| crystal | space group | system | method | remark | result |
|---|---|---|---|---|---|
| splitting of an adsorbed H2 molecule into 2 H adatoms on O-precovered Rh(111), O coverage 11.9 nm⁻² | - | in-plane cell area 1.01 nm² | r2SCAN+rVV10//rev-vdW-DF2 | the same calculation in rev-vdW-DF2 missed its lab check on clean surfaces' barriers; the slab's lower magnetic state isn't used | activation barrier from the adsorbed reactant 0.16 eV; reverse activation barrier from the separately adsorbed products 0.35 eV; energy of the transition state relative to the gas-phase reactant -0.14 eV; energy of the transition state less that on the clean surface, both relative to the gas 0.50 eV |
| a-InGaZnO4 (6.9 OH/nm²) | - | surface Ga atom (bonded to 3 O, and to N of the adsorbate; 1.0 Å below the adsorbate-free surface's top heavy atom) beside reacted Ta(NMe2)5 (turned into C10H31N5Ta (with H from the slab, on Ga and O)), surface coverage 0.86 nm⁻² | PBEsol ΔSCF on r2SCAN+rVV10 geometries | its lab check passed, but had no case like this; one small patch, and a learned potential made the glass; the surface is metastable, as it has a lower form; other products may be lower | core-level Ga 2p3/2 binding-energy shift (relative to the substrate's own line) 0.30 eV |
| an extra Li atom in amorphous SiO2 with one OH group to six Si | - | charge +1, Fermi level at mid-gap, mean over cells' lowest sites | r2SCAN+rVV10 on r2SCAN geometries | not checked against measurements; the glass is a bond-switching model | solution energy (against bulk Li) -2.28 eV; solution energy (against a free Li atom) -3.90 eV |
| single gas-phase pair of neutral S and Ru atoms | - | lowest potential curve found, separated-atom asymptote set to zero | scalar-relativistic r2SCAN | not checked against measurements | interaction energy (0.6 Å apart) 739.3 eV; interaction energy (0.7 Å apart) 449.2 eV; interaction energy (0.8 Å apart) 278.1 eV; interaction energy (0.9 Å apart) 168.2 eV; interaction energy (1 Å apart) 100.9 eV; interaction energy (1.1 Å apart) 61.07 eV |
| amorphous multicomponent oxide with In, Ga and Zn cations in a mole ratio of 5:1:6 | - | O atom (bonded to 2 In and 2 Zn; 2.84 Å from the defect) at an O vacancy (charge +2; the missing O was bonded to 2 In and 1 Ga; nearest metals In at 2.2 Å, Ga at 2.5 Å, Zn at 3.2 Å, Zn at 3.3 Å and In at 3.3 Å) | LAK on r2SCAN geometries | such values missed their lab check; a learned potential made the glass; includes a lasting rearrangement of the glass | quadrupole coupling C_Q of ¹⁷O 2.86 MHz |
| organosilicate glass (SiCOH) with one methyl group to three Si (modelled as Si30C10O55H30) | - | reaction Si-O + HCl → Si-Cl + H-O of one molecule with one Si-O bond, at one 1.65 Å bond picked for a low transition state, with the attacked Si bonded to 3 O and 1 C, and the leaving O to 2 Si at an angle of 122° to the bond | transition-state theory on r2SCAN+rVV10 | not checked against measurements; the glass is a bond-switching model; rough, as the saddle's unstable mode wasn't resolved; no tunnelling or back reaction | log10 of the prefactor in s⁻¹ (including the zero-point term, 900 °C) 11.1 |
| amorphous Ga-Zn mixed oxide with a molar Ga-to-Zn ratio of 1:2 | - | Ga atom (bonded to 4 O; 2.43 Å from the defect) at interstitial H (charge +1; as a hydroxyl; nearest metals Zn at 2.3 Å, Ga at 2.4 Å, Ga at 2.8 Å, Zn at 3.0 Å and Zn at 3.1 Å) | r²SCAN | such values missed their lab check; a learned potential made the glass; includes a lasting rearrangement of the glass | quadrupole coupling C_Q of ⁷¹Ga 25.3 MHz; field-gradient asymmetry η 0.54 |
| nickel monoaluminide | Pm-3m, #221 | sulfur interstitial migration, P_S2 = 1 bar, hypothetical dilute solution with compound formation suppressed | r2SCAN+rVV10 + harmonic transition-state theory on rescaled r2SCAN geometries and vibrations | not checked against measurements; the small cell strains the saddle, raising its energy | log10 of the permeability in atoms/(m s) (100 °C) -35.8; log10 of the permeability in atoms/(m s) (400 °C) -12.0; log10 of the permeability in atoms/(m s) (800 °C) -0.9 |
| anatase TiO2 with 1 Ga for Ti and 1 interstitial Li in 16 formula units | - | lowest arrangement found, stress-free, space group C2, the ideal anatase cell's axes a ≤ b | GGA-PBEsol | not checked against measurements | lattice constant a 3.784 Å; lattice constant b 3.784 Å; lattice constant c 9.538 Å; volume per formula unit 34.14 Å³ |
| a-Ta2O5 (4.7 OH/nm²) | - | reaction [C6H6N]* + MoCl5 → Cl* + [C6H6N]MoCl4 at a full inhibitor layer of aniline (bound by aniline + OH* → C6H6N* + H2O; 3.9 per nm²), less one molecule per cell,, A = 1.27 nm² per cell | HSE06-D3(BJ)//r2SCAN+rVV10 | not checked against measurements; an unconfirmed saddle; one patch of a glass that a learned potential made; the slab has a lower form | transition-state energy (relative to the separated reactants) -0.87 eV |
| F on O's site in a stack of amorphous Al2O3 between W(110) electrodes with 6.2 more O per nm² | - | 1.8 Å from the electrode's outer plane at interface 1, at a site bonded to 1 Al + 3 W, 8.8×10¹³ per cm² | r²SCAN | one site in one model; the defect moves or rebonds away from this site; not checked against measurements | formation energy at the electrode's Fermi level (against F2 molecules and O2 molecules) 0.37 eV |
| a shorted capacitor of polar (Pca21) Hf0.5Zr0.5O2 (001) between Ti-ended TiN(111) electrodes | - | 8 cation planes thick, ordered alloy, rock-salt TiN strained to fit the film, abrupt single-domain model, polarization counted from cubic fluorite, with 1/2 O added for each outermost cation at its top interface | TASK on r2SCAN+rVV10 geometries | not checked against measurements | difference between the polarities in the two interfaces' mean electron barrier (polarized up minus down) 0.09 eV |
| gas-phase reaction ZnCl2 + H2S → ZnCl(SH) + HCl | - | - | PBE0-D3(BJ) | not checked against measurements; the saddle lies below the separated products; the barrier from the reactants' complex may be much higher | activation enthalpy at 298 K (one step, from separated reactants) 15.4 kJ/mol; activation entropy at 298 K and 1 bar (one step, from separated reactants) -124 J/(mol K) |
| (0001)-oriented wurtzite Al0.67Sc0.33N between shorted (111)-oriented aluminum electrodes | - | 8 cation planes thick, ordered alloy with zigzag chains of the rarer cation, fcc Al strained to fit the film, abrupt single-domain model, with 1/3 O added for each outermost cation at its top interface | r2SCAN+rVV10 | not checked against measurements; an electrode reconstructed; such voltages were far off in lab checks, mostly with the wrong sign | built-in voltage (top electron barrier minus bottom, at zero displacement field) 0.40 V |
| tetragonal strontium titanate | - | zirconium on the titanium site, charge 0, atom: O with 1 Ti at 1.93 Å, 1 Zr at 2.04 Å and 4 Sr at 2.64 to 2.97 Å, 2.0 Å from the defect | r²SCAN | - | Bader charge of O (ground state) -1.34 e; change in the Bader charge of O (from the perfect crystal) -0.03 e |
| NaCl-type SrO–BaO superlattice with (001) orientation | - | 2 and 2 cation planes in turn, stress-free, space group P4/nmm, pseudocubic axes a ≤ b, single domain at 0 K and fixed strain | LDA | not checked against measurements | mean static permittivity 34.2; static permittivity normal to the layers 32.0; static permittivity along a 35.3; static permittivity along b 35.3; static permittivity along c 32.0 |
| AlCu | C2/m, #12 | randomly located aluminum vacancy defects (V_Al), concentration 12% on the aluminum sublattice, 6.0 per 100 sites overall, frozen ions, orientationally averaged | r2SCAN + Kubo-Greenwood on PBEsol geometries | not checked against measurements | residual resistivity 42.7 μΩ cm; residual resistivity per defect concentration 7.1 μΩ cm per % of sites |
| single gas-phase pair of neutral C and Au atoms | - | lowest potential curve found, separated-atom asymptote set to zero | scalar-relativistic CCSD(T) | not checked against measurements | interaction energy (1.1 Å apart) 26.36 eV; interaction energy (1.2 Å apart) 14.37 eV; interaction energy (1.3 Å apart) 6.994 eV; interaction energy (1.4 Å apart) 2.494 eV; interaction energy (1.5 Å apart) -0.172 eV; interaction energy (1.6 Å apart) -1.674 eV |
| clean Ru(0001) surface | - | reaction Hf(NMe2)4 → C8H23HfN4* + H* (by C-H scission; Hf(NMe2)4 = tetrakis(dimethylamido)hafnium) at a full inhibitor layer of thiophene (bound by thiophene → C4H4S*; 2.5 per nm²), 1.57 nm² surface unit cell, gas-phase pressure of 10 Pa | transition-state theory on rev-vdW-DF2//r2SCAN+rVV10 | not checked against measurements; with estimated vibrations | Arrhenius activation energy of the reaction from the adsorbed state (250 °C) 0.49 eV; log10 of the rate constant of the reaction from the adsorbed state in s⁻¹ (250 °C) 8.3; log10 of the reverse rate constant in s⁻¹ (250 °C) 11.3; log10 of the reaction probability per collision (250 °C) -6.7 |
| tantalum nitride | P-6m2, #187 | isolated [2-1-10] nanowire with a diameter of 0.75 nm, made, longitudinal transport at 300 K, one 12-atom Ta6N6 unit per period | RPBE on rescaled r2SCAN geometries | not checked against measurements; functionals differ widely on its moments | ballistic conductance 4.10 G₀; ballistic conductance per cross-sectional area 0.709 ×10¹⁵ S/m²; ratio to the bulk's ballistic conductance per area 17.1; ratio to the bulk's conductivity (at the same constant relaxation time) 17.5; share of the ballistic conductance in the majority spin channel 51 % |
| Si-terminated fluorite NiSi2(111) joined to a like-terminated fluorite NiSi2(111) slab through 8 × 10¹⁴ atoms cm⁻² of fluorine | - | written from bottom to top, close-packed rows parallel, upper lead a twin of the lower | r²SCAN | this method missed its lab check; an idealized interface; a lower structure may exist | work of separation (at the weakest cut) 0.39 J/m² |
| amorphous multicomponent oxide with In, Ga and Zn cations in a mole ratio of 1:3:6 | - | In atom (bonded to 5 O and 1 H; to 6 O without the defect; 1.84 Å from the defect) at interstitial H (charge -1; as H on metal; nearest metals Zn at 1.7 Å, In at 1.8 Å, In at 2.7 Å, Zn at 3.3 Å and In at 3.4 Å) | HSE06 on r2SCAN geometries | such values missed their lab check, which had only other elements; a learned potential made the glass; usually not the lowest form at this charge; the sign means little, as η is near 1 | quadrupole coupling C_Q of ¹¹⁵In 276 MHz |
| α-cristobalite SiO2(101) with single silanols (one OH per surface Si) at 4.9 per nm² | - | reaction O-Hf(NEtMe)3* → O-Hf(NEtMe)(NMeCHMe)* + HNEtMe (hydrogen transfer between ligands; following O-H* + Hf(NEtMe)4 → O-Hf(NEtMe)3* + HNEtMe; the grafted Hf is bonded to one O and one OH of the surface), A = 1.63 nm² per surface cell | r2SCAN+rVV10 | other bonds change too | zero-point correction to the reaction energy (to the separated products) 0.03 eV |
| one N atom replacing one O atom in amorphous Ga-Zn oxide (Ga:Zn atomic ratio 5:1) | - | O site originally coordinated by three Ga at 1.83, 1.86 and 1.93 Å, Fermi level at the CBM, relative to ½N2 and ½O2 | HSE06 (relaxed in HSE06) | a learned potential made the glass; not checked against measurements, and a related check on crystals missed; one site in one model | formation energy (charge +1) 5.97 eV; formation energy (charge 0) 4.34 eV |
| electron-impact cracking of CF3CHFCF3 gas to CF3CHFCF2⁺ + F + 2e⁻ | - | parent molecule: 1,1,1,2,3,3,3-heptafluoropropane | B2GP-PLYP-D3(BJ)//ωB97X-D3(BJ) | this method's mean absolute error is over its lab check's limit | thermochemical threshold energy at 0 K 13.93 eV |
| hydroxylated α-Al2O3(0001), with 15.3 bridging OH per nm² | - | ordered monolayer of the aminosilane C22H49NSi (O-H* + R-SiMe2(NMe2) → O-SiMe2R* + HNMe2, R = octadecyl), 2.56 molecules per nm², 2 per cell | rev-vdW-DF2 | not checked against measurements | reaction energy per molecule (from the uncoated surface and the gas, negative if favourable) -1.60 eV; reaction energy per area (from the uncoated surface and the gas, negative if favourable) -4.1 eV/nm² |
| stack of α-In2Se3-type Ga2Se3 (fourfold side up), α-In2Se3-type Ga2Se3 (fourfold side down) and α-In2Se3-type Ga2Se3 (fourfold side up) (bottom to top) in AcBbA BcCaB CbAaC stacking | - | stacking notation starts at the bottom, capitals mark anions | optB86b-vdW | not checked against measurements | mean electrostatic potential at layer 2's atoms minus layer 1's (from the bottom) -14.0 mV; mean electrostatic potential at layer 3's atoms minus layer 2's (from the bottom) 49.1 mV |
| vacuum-separated HfO2 (101) slab containing 6 cation planes and constructed from the tetragonal structure (space group P42/nmc) | - | indexed on a 3.6 × 3.6 × 5.2 Å cell, bare, doped with 1 La for Hf and 1 interstitial H per 45 Å² cell, dopants in the outermost cation layer | one-shot HSE06 on r2SCAN+rVV10 orbitals and geometries | the same calculation in r2SCAN+rVV10 missed its lab check; the doped film is only metastable; the doped film is only metastable with the dopants in the middle | segregation energy from the film's middle (negative if favorable) -3.059 eV per La |
| reaction SnH3(SiH3)⁺(g) → SnH2(SiH3)⁺(g) + H(g) | - | - | ωB97M-V//ωB97X-D3(BJ) | not checked against measurements | dissociation energy at 0 K 1.15 eV |
| the reaction SiH3SiHSiH3* → SiH3SiH* + SiH3* on Co/Si-terminated CoSi2(110) | - | - | rev-vdW-DF2 | not checked against measurements; an adsorbate has partly split | reaction energy (each species adsorbed separately) -0.45 eV |
| HfF4(100) with an extra HfF4 formula unit | - | reaction Hf* + F* + HCOOH(g) → Hf(HCOO)* + HF(g) at the added Hf atom (originally bonded to 6 F), surface area of 1.52 nm² per cell | RPBE//r2SCAN+rVV10 | not checked against measurements | reaction energy of the ligand's uptake 0.32 eV |
| gallium nitride | P63mc, #186 | N-site P at the (11-20) prism-plane stacking fault, fault vector 1/2[1-101], defect charge q = 0 | r²SCAN | not checked against measurements | segregation energy (on the site nearest the fault plane, negative if bound) -0.226 eV |